Simulation summary

PbBiO2I (Cmcm) by DFT (r2SCAN) -> volume 22.9 Å³/atom
ZrZn2Ge2 (Cmcm) by r2SCAN+rVV10 -> density 7.44 g/cm³, energy above competing phases 24 meV/atom, cohesive energy 3.86 eV/atom, states at Fermi level 0.28 per eV per atom
hexagonal perovskite Ba5Ta4O15 by hybrid DFT (HSE06) -> energy of formation -3.12 eV/atom
TlGe3SbTe5 (R3m) by hybrid DFT (HSE06) -> calculated least direct gap 0.74 eV
ZrSnO4 (Cmmm) by hybrid DFT (HSE06) -> calculated least direct gap 3.94 eV
Mn3N (P6322) by DFT (r2SCAN) -> energy of formation -0.33 eV/atom; vs experiment: Mn3N (phase not stated): formation enthalpy -31.2 kcal/mol, or -0.338 eV/atom (298 K)
orthorhombic SrCaSi (Pnma) by DFT (r2SCAN) -> net moment 0.00 μB/atom
NiAsO3 (P1) by DFT (r2SCAN) -> energy of formation -1.25 eV/atom
rhombohedral Ti3Al2 (R-3m) by DFT (r2SCAN) -> net moment 0.30 μB/atom
laurionite-type strontium hydroxide iodide by r2SCAN, without spin-orbit coupling, over all directions -> mean electron mass 0.33 m_e
monoclinic MgSbF5(010) (C2/c) by DFT (r2SCAN) -> surface energy 0.26 J/m2
YPt2In (P63/mmc), (10-10) surface by DFT (r2SCAN) -> surface energy 1.38 J/m2